Simulation summary

cubic Y<sub>2</sub>O<sub>3</sub>, Al-on-Y substitution (AlY), charge +2, spin 1, on the Y site with 6 O at a mean 2.28 Å, about C2 symmetry, nucleus: O with 1 Al at 1.85 Å and 3 Y at 2.43 to 2.66 Å, 2.81 Å from the atom with the most spin, mean of 2 alike
functional: r²SCAN on HSE06 geometries
quadrupole coupling eQVzz/h of ¹⁷O: -1.74 MHz
net spin on the atom (in its Voronoi cell): 0.132 electrons

gas-phase ion-pair formation e⁻ + Hf(iPr)(NMe2)3 → Hf(NMe2)3⁺ + iPr⁻ + e⁻
functional: B2GP-PLYP-D3(BJ)//ωB97X-D3(BJ)
remark: not checked against measurements
thermochemical threshold energy at 0 K: 8.59 eV